## α-cristobalite SiO2(101) with 4.9 single silanols per nm², band of the antisymmetric Si-H stretch of SiH2 bonded to I and O (one mode per cell) at the reacting site before the step O-SiH2I* + H2O → O-SiH2(OH)* + HI (earlier: SiH2I2 binds at O-H and loses I as HI), 1.6 nm² cell
rev-vdW-DF2 results
average bond length for the stretching mode: 1.483 Å

## Si(100)-(2×1), with one H on each dimer atom, band of the C-H stretch of CH2 bonded to C and N (the higher in wavenumber of 2 such; 2 modes per cell) at the reacting site after the step Si-H* + Hf(NEtMe)4 → Si-Hf(NEtMe)3* + HNEtMe, 1.2 nm² cell
DFT (PBEsol) results
remark: the product may have lower forms
average bond length for the stretching mode: 1.106 Å

## HfO2(001) (monoclinic, hydroxylated, 7.6 bridging OH/nm²), band of the O-H stretch of hydrogen-bonded OH bonded to two Hf (the higher in wavenumber of 2 such; one mode per cell) at the reacting site after the step O-H* + SiMe3(NMe2) → O-SiMe3* + HNMe2, supercell cross-section 1.1 nm²
r2SCAN+rVV10 results
remark: the product may have lower forms
average bond length for the stretching mode: 0.985 Å
longitudinal Cartesian force constant between the bonded atoms: 38.6 eV/Å²
H-bond length d(H···O): 1.88 Å

## GaN(0001) with 0.75 ML OH and 0.25 ML H2O on the top-layer Ga atoms, band of the O-H stretch of weakly hydrogen-bonded OH bonded to Ga (5 modes per cell), supercell cross-section 1.0 nm²
r2SCAN+rVV10 results
remark: the slab has an unscreened polarization field
average bond length for the stretching mode: 0.970 Å
longitudinal Cartesian force constant between the bonded atoms: 46.4 eV/Å²
H-bond length d(H···O): 2.30 Å

## (0001) face of beta-Si3N4 carrying 6.0 NH2 sites and 6.0 NH sites per nm², band of the antisymmetric N-C stretch of CH3 bonded to N (mixed with the rock of CH3 bonded to N; one mode per cell) at the reacting site after the step N-H* + HfCp(NMe2)3 → N-Hf(C5H5)(NMe2)2* + HNMe2, supercell cross-section 1.5 nm²
rev-vdW-DF2 results
remark: the product may have lower forms
average bond length for the stretching mode: 1.454 Å

## bare Ru(0001), band of the symmetric N-C stretch of CH3 bonded to N (mixed with the rock of CH3 bonded to N; 4 modes per cell) at the reacting site after the step Hf(NMe2)4 → Hf(NMe2)3* + NMe2*, 1.0 nm² cell
rev-vdW-DF2 results
remark: the product may have lower forms
average bond length for the stretching mode: 1.464 Å

## Ge(110) covered with hydrogen except at the reacting site, band of the Si-H stretch of SiH3 bonded to Ge (one mode per cell) at the reacting site before the step SiH3* → SiH* + H2(g) (at two bonded surface atoms (Ge-SiH3 and Ge-H)), supercell cross-section 1.4 nm²
DFT (PBEsol) results
average bond length for the stretching mode: 1.496 Å

## clean Si0.25Ge0.75(001)-2×1, band of the Si-Ge stretch of GeH3 bonded to Si (mixed with the motion of the slab's own bonds; one mode per cell) at the reacting site after the step GeH4(g) → GeH3* + H* (at the two atoms of one dimer (bare Si and bare Si)), 2.5 nm² cell
DFT (PBEsol) results
remark: the product may have lower forms
average bond length for the stretching mode: 2.375 Å

## clean Si0.5Ge0.5(001)-2×1, band of the Si-Si stretch of SiH bonded to two Cl and Si (mixed with the motion of the slab's own bonds; symmetric Si-Cl stretch of Cl bonded to Si; one mode per cell) at the reacting site after the step SiH2Cl2(g) → SiHCl2* + H* (at the two atoms of one dimer (bare Si and bare Si)), 2.5 nm² cell
rev-vdW-DF2 results
remark: the product may have lower forms
average bond length for the stretching mode: 2.327 Å

## TiN(111), with a full layer of NH in the places of the next N, band of the antisymmetric Ti-N stretch of NH bonded to three Ti (mixed with the skeletal bend at NH bonded to three Ti; 6 modes per cell), supercell cross-section 0.9 nm²
r2SCAN+rVV10 results
remark: an idealized termination
average bond length for the stretching mode: 2.030 Å
longitudinal Cartesian force constant between the bonded atoms: 4.2 eV/Å²

## (NH2 + H)/AlN(10-10) at full coverage (one NH2 atop each surface Al, one H atop each surface N), band of the symmetric N-H stretch of weakly hydrogen-bonded NH2 bonded to Al (3 modes per cell) at the reacting site after the step N-H* + HfCl4 → N-HfCl3* + HCl, supercell cross-section 0.9 nm²
HSE06-D3(BJ) results
remark: the product may have lower forms
average bond length for the stretching mode: 1.012 Å